formula  symmetry  system  functional  remark  result
Pt  R-3m, rhombohedral  -  WC  -  density of states within about 0.2 eV of the Fermi energy 1.826 states/eV per atom; mean Fermi velocity ⟨v$_{F}$⟩ 3.580 10⁵ m/s
Ta$_{2}$WSiC$_{4}$  P3m1, trigonal  ε$_{biax}$ = +2.25% in the (0001) plane, all other strains zero  hybrid DFT (HSE06)  -  density of states within about 0.2 eV of the Fermi energy 0.381 states/eV per atom
Ni$_{8}$Mg  I4/mmm, tetragonal  -  DFT (PBEsol)  -  density of states within about 0.2 eV of the Fermi energy 1.555 states/eV per atom; spin polarization near the Fermi level -70.35 %; Hill shear modulus 91.34 GPa; modulus of elasticity (Hill average) 235.8 GPa; C$_{11}$ 332.2 GPa; C$_{12}$ 77.69 GPa
AuLi$_{2}$  Immm, orthorhombic  -  optB88-vdW  doubtful: it relaxed to a cell whose proportions differ from the given one's by over 8%  density of states within about 0.2 eV of the Fermi energy 0.341 states/eV per atom; mean Fermi velocity ⟨v$_{F}$⟩ 7.864 10⁵ m/s
RuI$_{3}$  P6$_{3}$/mcm, hexagonal  [0001], [1-100] shear strain component = +1.5%  rev-vdW-DF2  -  density of states within about 0.2 eV of the Fermi energy 0.958 states/eV per atom; strain-induced change in total energy 0.116 meV/atom; shear stress component 0.080 GPa
CuNbSe$_{3}$  R-3, rhombohedral  -  DFT (LDA)  -  density of states within about 0.2 eV of the Fermi energy 0.420 states/eV per atom
LaCuGa$_{3}$  I4mm, tetragonal  -  TPSS  -  density of states within about 0.2 eV of the Fermi energy 0.322 states/eV per atom
Ge$_{2}$Si$_{5}$C  P3m1, trigonal  at a pressure of 12 GPa  GFN1-xTB (tight binding)  -  density of states within about 0.2 eV of the Fermi energy 0.111 states/eV per atom